[DFT (r2SCAN)] Ti2AlC (space group P63/mmc), interstitial Be: local magnetic moment on Be = 0 μ_B, relaxation volume = 3.8 Å^3, closest Be-Al contact = 2.20 angstrom, closest Be-Ti contact = 2.81 angstrom